Calculated properties

Compound, Method, Remark, Result
ZnGeN2(100) with a Hf(10-10) overlayer, r²SCAN+rVV10, this method failed a lab check: work of separation, interface separation energy 4.28 J/m2
hexagonal BN(0001) with a tetragonal GeO2(101) overlayer, r²SCAN+rVV10, -, interface separation energy 0.36 J/m2; minimum distance across the interface d_min 2.91 Å; interfacial dipole 0.18 eV
"junction between ZnTe0.9375S0.0625 and Hg0.375Cd0.625S0.375Se0.625, coherently strained to (001)-oriented GaSb", HSE06 + SOC, -, conduction-band offset (Hg0.375Cd0.625S0.375Se0.625 minus ZnTe0.9375S0.0625) -1.662 eV; valence-band offset (ZnTe0.9375S0.0625 minus Hg0.375Cd0.625S0.375Se0.625) 0.677 eV; theoretical band gap Eg of ZnTe0.9375S0.0625 1.864 eV; theoretical band gap Eg of Hg0.375Cd0.625S0.375Se0.625 0.879 eV
AgSbF6(110) covered by Ti2AlC(0001), r²SCAN+rVV10 with HSE06 band edges, this method failed a lab check: a barrier's change between two metals on one substrate, φBn 0.08 eV; φBp 3.25 eV